DFT results

Na<sub>3</sub>GaI<sub>4</sub> (I4/mmm, tetragonal), uniaxial strain ε = +1.5% along [110] by PET-OMat-S (machine-learned potential) → cell volume per atom 36 Å³ per atom
MnP-type molybdenum monoarsenide, uniaxial strain ε = -0.75% along [010] by HSE → calculated electronic band gap 0.0 eV
Pt<sub>2</sub>NiAl<sub>3</sub> (P4/mmm, tetragonal) by GGA-PBEsol → formation energy from the elements -0.9 eV per atom
B2 IrAl, -0.75% equibiaxial strain in (111) by optB88-vdW → electronic density of states near the Fermi level (within about 0.2 eV) 0.372 states/eV per atom, strain energy 1.980 meV/atom, mean biaxial stress (tension positive) -3.258 GPa
aluminum(I) oxide (Al<sub>2</sub>O) (I4<sub>1</sub>/amd, tetragonal), at the lattice parameters of Sc<sub>2</sub>O by r2SCAN+rVV10 → electronic density of states near the Fermi level (within about 0.2 eV) 0.291 states/eV per atom
PtHg<sub>7</sub> (Fm-3m, cubic) by vdW-DF-cx (remark: doubtful: it includes the strain energy of another functional's geometry) → formation energy from the elements 0.1 eV per atom
AlBiSe (Pnma, orthorhombic) by GW (G0W0 from HSE06) → absorption edge at α = 10 μm⁻¹ 2.323 eV, reflectivity at 589 nm 32.95 %, n at 193 nm 1.488, k at 193 nm 2.252
Ni2Se3S (C2/m), +0.75% biaxial strain in the (010) plane by rev-vdW-DF2 → cell volume per atom 17 Å³ per atom